First-principles data

Within detailed balance with unit sticking on rev-vdW-DF2, IrF₆ on the (111) surface of iridium (remark: this method missed its lab check on binding energies) is found to have a log10(k_des/s⁻¹) at 200 °C of -8.3, a log10(k_des/s⁻¹) at 300 °C of -4.1 and a log10(k_des/s⁻¹) at 400 °C of -1.2.